{"compound": "lanthanum cobalt silicide La₂Co₂Si", "space_group": "R3̄m, No. 166", "system": "Al dopant on a Co site, 1 in 14", "method": "vdW-DF3-opt1", "electronic DOS in a window of about ±0.4 eV centered on the Fermi energy [states/eV per atom]": 1.026}
{"compound": "tungsten molybdenum aluminum nitride WMo₂AlN₄", "space_group": "P3m1, No. 156", "system": "(112̄0)-oriented surface, 7.4 Å film", "method": "GGA-PBEsol", "surface energy per unit area [J/m²]": 1.53}
{"compound": "ordered PuAs₀.₇₅P₀.₂₅", "space_group": "Pm3̄m, No. 221", "method": "GGA-PBEsol", "ΔH_mix relative to PuAs (Fm3̄m) and PuP (Fm3̄m) [meV per atom]": 11.27, "Poisson's ratio (Voigt–Reuss–Hill average)": 0.249, "aggregate compressional wave velocity V_P [km/s]": 3.728, "polycrystalline transverse sound velocity [km/s]": 2.155, "θ_D from elastic constants [K]": 249.1}
{"compound": "ordered InSb₀.₇₅P₀.₂₅", "space_group": "P4̄3m, No. 215", "method": "r²SCAN", "calculated density [g/cm3]": 5.439, "mean nearest-neighbour (NN) spacing [Å]": 2.698, "lattice parameter a [Å]": 6.392, "average distance from P to its 4 nearest neighbors [Å]": 2.625, "average distance from Sb to its 4 nearest neighbors [Å]": 2.819}
{"compound": "Co-Pt-Pd compound Co₃PtPd", "space_group": "R3m, No. 160", "system": "(112̄0)-oriented surface, 5.3 Å film", "method": "GGA-PBEsol", "net spin moment [μB per atom]": 1.24}
{"compound": "Zr-Cu-Sn compound ZrCu₂Sn", "space_group": "P6₃/mmc, No. 194", "system": "neutral H at an interstitial site, 32-atom cell, from the pure elements", "method": "HSE", "remark": "doubtful: it includes the strain energy of another functional's geometry", "E_f [eV]": 0.79}
{"compound": "rock-salt YSb", "space_group": "Fm3̄m, No. 225", "method": "r²SCAN", "electronic DOS in a window of about ±0.2 eV centered on the Fermi energy [states/eV per atom]": 0.111}
{"compound": "Ir3Si2", "space_group": "P-3m1", "method": "r²SCAN", "lattice parameter a [Å]": 3.982, "unit cell dimension c [Å]": 5.135}